aqueous H$_{2}$O$_{2}$ etch step on an oxidized Ta nitride surface (cluster TaO(OH)$_{2}$-NHTaO(OH)$_{2}$, Ta-N bond broken, O-O bond kept), 3 additional explicit water molecules, 1 M etchant, pathway in which the metal first binds the incoming group; PBE0-D3(BJ)/SMD//B3LYP-D4 (remark: this method missed its lab check; the metal has fewer neighbors than in many solids, so may react far more easily than its film; the metal may hold too few waters; ωB97M-V's barriers on metals are below measured ones; forms with a further bridge, which can be much lower, were left out); Gibbs free energy barrier at 25 °C (largest rise from the reactants or any preceding minimum): 36.4 kJ mol⁻¹; common logarithm of the transition-state theory (TST) rate per bond per second in 1 molar etchant at 25 °C: 6.4
oxidation of the Si-Si linkage in SiH(SiH$_{3}$)$_{2}$-SiH$_{3}$ (a molecular model of silicon) in aqueous media with H$_{2}$O$_{2}$ as the oxidant, 1 explicit waters beyond the reactants, c(etchant) = 1 mol/L, multistep oxidation; PBE0-D3(BJ)/SMD//B3LYP-D4 (remark: this method missed its lab check); Gibbs free energy barrier at 25 °C (largest rise from the reactants or any preceding minimum): 142.1 kJ mol⁻¹; common logarithm of the transition-state theory (TST) rate per bond per second in 1 molar etchant at 25 °C: -12.1
aqueous cleavage of the Si-Cl bond of Si(SiH3)3-Cl (a cluster model of silicon after a halogen's etch) by HO2⁻ (keeping its O-O bond), associative attack at 1 molar etchant, with 3 more water molecules included explicitly; PBE0-D3(BJ)/SMD//B3LYP-D4 (remark: this method missed its lab check; rough, as its top isn't a saddle); Gibbs free energy barrier at 25 °C (largest rise from the reactants or any preceding minimum): 24.1 kJ mol⁻¹; common logarithm of the transition-state theory (TST) rate per bond per second in 1 molar etchant at 25 °C: 8.6
wet-etch reaction in which aqueous OH⁻ breaks the Si-Si bond of silicon modeled as a Si(OH)$_{3}$-SiH$_{2}$F cluster, associative attack at 1 molar etchant, with 3 more water molecules included explicitly; ωB97M-V/SMD//B3LYP-D4 (remark: this method missed its lab check); Gibbs free energy barrier at 25 °C (largest rise from the reactants or any preceding minimum): 45.0 kJ mol⁻¹; common logarithm of the transition-state theory (TST) rate per bond per second in 1 molar etchant at 25 °C: 4.9; dilute-limit log k at 25 °C (k = second-order Eyring rate constant per bond in M⁻¹ s⁻¹): 8.3
aqueous cleavage of the Si-O bond of Si(OH)-O at a corner of the cube Si8O12, whose other corners bear H (a cluster model of SiO2) by acid hydrolysis with H3O⁺, associative attack at 1 molar etchant, with 3 more water molecules included explicitly; PBE0-D3(BJ)/SMD//B3LYP-D4 (remark: this method missed its lab check; probably too high, as the hydronium must stay beside the bond); Gibbs free energy barrier at 25 °C (largest rise from the reactants or any preceding minimum): 100.8 kJ mol⁻¹; common logarithm of the transition-state theory (TST) rate per bond per second in 1 molar etchant at 25 °C: -4.9
H$_{3}$PO$_{4}$-aided aqueous reaction of water with the SiO$_{2}$ model cluster Si(OH)$_{3}$-OSi(OSiH$_{3}$)$_{3}$ that breaks the Si–O bond, 3 extra explicit H2O, [etchant] = 1 M, associative alternative to the lowest pathway found; ωB97M-V/C-PCM//B3LYP-D4 (remark: this method missed its lab check); Gibbs free energy barrier at 25 °C (largest rise from the reactants or any preceding minimum): 78.2 kJ mol⁻¹
aqueous cleavage of the Ge-Ge bond of Ge(OH)2-Ge on an edge of a ten-atom cage cut from germanium and capped with H, as on a (100) face (a cluster model of germanium) by water, direct pathway with no adduct intermediate, in pure water, 3 extra water molecules treated explicitly; r²SCAN-D4/SMD//B3LYP-D4 (remark: this method missed its lab check; rough, as its top isn't a saddle; ωB97M-V's barriers for Ge and SiGe are far above those from measured etch rates); Gibbs free energy barrier at 25 °C (largest rise from the reactants or any preceding minimum): 120.9 kJ mol⁻¹; log10(k$_{Eyring}$/s⁻¹) per bond at 25 °C in pure water: -8.4
the aqueous oxidation of the Si-Si bond of SiHF-Si on an edge of a ten-atom cage cut from silicon and capped with H, as on a (100) face (a cluster model of silicon) by H2O2 with HF, 3 further explicit waters, etchant at 1 mol/L, its parts already together, an alternative to the lowest path found, one-step oxidation; PBE0-D3(BJ)/SMD//B3LYP-D4 (remark: this method missed its lab check); Gibbs free energy barrier at 25 °C (largest rise from the reactants or any preceding minimum): 85.5 kJ mol⁻¹
the aqueous cleavage of the Al-N bond of AlF2(H2O)-NHAl(OH)2(H2O) (a cluster model of AlN) by HF, 3 further explicit waters, etchant at 1 mol/L, a path on which the metal first binds the new group; ωB97M-V/C-PCM//B3LYP-D4 (remark: this method missed its lab check; the metal has fewer neighbors than in many solids, so may react far more easily than its film; the metal may hold too few waters; ωB97M-V's barriers on metals are below measured ones; forms with a further bridge, which can be much lower, were left out); Gibbs free energy barrier at 25 °C (largest rise from the reactants or any preceding minimum): 39.4 kJ mol⁻¹; common logarithm of the transition-state theory (TST) rate per bond per second in 1 molar etchant at 25 °C: 5.9
hydrolysis of the Si–C bond of Si(OH)$_{3}$-CH$_{3}$ (a low-k organosilicate cluster model) in aqueous solution, direct path (no adduct), 1 extra explicit water, pure water; r²SCAN-D4/SMD//B3LYP-D4 (remark: this method missed its lab check); Gibbs free energy barrier at 25 °C (largest rise from the reactants or any preceding minimum): 189.8 kJ mol⁻¹; log10(k$_{Eyring}$/s⁻¹) per bond at 25 °C in pure water: -20.5
aqueous-phase F⁻ attack that cleaves the Si–N bond of the SiN_x model cluster SiF$_{3}$-NHSiH$_{3}$, associative attack at 1 molar etchant, with 2 more water molecules included explicitly; PBE0-D3(BJ)/SMD//B3LYP-D4 (remark: this method missed its lab check; ωB97M-V's Si-N barriers are far below those from measured etch rates); Gibbs free energy barrier at 25 °C (largest rise from the reactants or any preceding minimum): 44.9 kJ mol⁻¹; common logarithm of the transition-state theory (TST) rate per bond per second in 1 molar etchant at 25 °C: 4.9
aqueous cleavage of the Si-O bond of Si-OH at a corner of the cage Si4O6, whose other corners bear H (a cluster model of SiO2) by HF, associative attack at 1 molar etchant, with 3 more water molecules included explicitly; PBE0-D3(BJ)/SMD//B3LYP-D4 (remark: this method missed its lab check); Gibbs free energy barrier at 25 °C (largest rise from the reactants or any preceding minimum): 45.7 kJ mol⁻¹; common logarithm of the transition-state theory (TST) rate per bond per second in 1 molar etchant at 25 °C: 4.8